Computed values

La3Cu4Ga2 (C2/m) | DFT-r2SCAN | absorption of a small sphere in water (400 to 700 nm): 22 μm²/μm³ | absorption of a small sphere in water (700 to 1350 nm): 5.2 μm²/μm³
ZrN (P6_3/mmc) | DFT-r2SCAN | absorption of a small sphere in water (400 to 700 nm): 20 μm²/μm³ | absorption of a small sphere in water (700 to 1350 nm): 6.3 μm²/μm³
Sc2GaB2 (Cmmm) | DFT-r2SCAN | absorption of a small sphere in water (400 to 700 nm): 13 μm²/μm³ | absorption of a small sphere in water (700 to 1350 nm): 8.2 μm²/μm³
Yb2Ge (Pnma) | DFT-r2SCAN | absorption of a small sphere in water (400 to 700 nm): 13 μm²/μm³ | absorption of a small sphere in water (700 to 1350 nm): 6.5 μm²/μm³